DFT results

## Zr₂PtGe, film, in (010) orientation,, about 8 Å thick (on the ordered crystal's own axes)
DFT-PBEsol results
work function φ: 3.93 eV

## Ta2MoCo (P4/mmm), (110) surface, 4.5 Å film
SG4 results
work function φ: 4.38 eV

## W7Ni6 (R-3m), (10-11) surface, 4.1 Å film
DFT-HSE06 results
work function φ: 4.67 eV

## LiZrSe₂, film, in (11-20) orientation,, about 11 Å thick, with Te for the outermost Se
DFT-PBEsol results
work function φ: 4.47 eV

## AuAgSn2 (P21/m), (001) surface, 7.0 Å film
DFT-r2SCAN results
work function φ: 4.03 eV

## W₅Ag, film, in (010) orientation,, about 14 Å thick ({100} on the underlying cubic axes), with Re for the outermost W
DFT-HSE06 results
work function φ: 4.34 eV

## Zr₃C₂N(10-10) (P-3m1, #164), 5.7 Å film
DFT-PBEsol results
work function φ: 4.00 eV

## PbMn₂O₆(11-20) (P-31m, #162), 7.4 Å film
DFT-PBEsol results
remark: not the ground state
work function φ: 6.03 eV